{"compound": "InGa3Se6", "space_group": "P1", "method": "r²SCAN", "clamped-ion dielectric permittivity ε(∞)": 6.67, "lowest optical phonon frequency ω_opt(Γ) [cm⁻¹]": 46, "highest phonon frequency at Γ with the non-analytical term correction [cm⁻¹]": 296}
{"compound": "RuOsGe3", "space_group": "Pnc2, No. 30", "method": "r²SCAN", "clamped-ion dielectric permittivity ε(∞)": 21.58}
{"compound": "A-type Y2O3", "space_group": "P-3m1", "method": "HSE06", "clamped-ion dielectric permittivity ε(∞)": 3.90, "lowest optical phonon frequency ω_opt(Γ) [cm⁻¹]": 141, "highest phonon frequency at Γ with the non-analytical term correction [cm⁻¹]": 658, "experiment": "Y2O3 (Ia-3): electronic permittivity 3.7 (from n squared)"}
{"compound": "Tl4ICl3", "space_group": "Im-3m, No. 229", "method": "r²SCAN", "clamped-ion dielectric permittivity ε(∞)": 5.59}